DFT (r2SCAN) run on Mg₃Sr₂ in Cmce, no. 64 finished: plasma frequency = 3.51 eV, rms Fermi velocity = 4.60 ×10⁵ m/s, resistivity times mean free path = 20.3 ×10⁻¹⁶ Ω m², lowest plasma frequency = 2.79 eV, highest plasma frequency = 3.88 eV, resistivity times mean free path along best axis = 17.6 ×10⁻¹⁶ Ω m²
DFT (r2SCAN) run on RuY₂La₂ in C2/m, no. 12 finished: plasma frequency = 2.12 eV, rms Fermi velocity = 2.47 ×10⁵ m/s, resistivity times mean free path = 28.7 ×10⁻¹⁶ Ω m², lowest plasma frequency = 1.79 eV, highest plasma frequency = 2.39 eV, resistivity times mean free path along best axis = 22.4 ×10⁻¹⁶ Ω m²